Ba2AuAl7 in P4mm, #99 by DFT-r2SCAN => ε2 at 0.5 eV excluding the intraband (Drude) term 62, ε2 at 0.75 eV excluding the intraband (Drude) term 42, ε2 at 1 eV excluding the intraband (Drude) term 27, ε2 at 1.25 eV excluding the intraband (Drude) term 24, ε2 at 1.5 eV excluding the intraband (Drude) term 22, ε2 at 2 eV excluding the intraband (Drude) term 25
YMgSi2 in I41/amd by DFT-r2SCAN => ε2 at 3 eV excluding the intraband (Drude) term 18, ε2 at 5 eV excluding the intraband (Drude) term 7.7
In2Ga2Sn in C2/m by DFT-r2SCAN => ε2 at 3 eV excluding the intraband (Drude) term 7.4, ε2 at 5 eV excluding the intraband (Drude) term 1.4
Ti3GeC in Cmcm, #63 by DFT-r2SCAN => ε2 at 3 eV excluding the intraband (Drude) term 14, ε2 at 5 eV excluding the intraband (Drude) term 12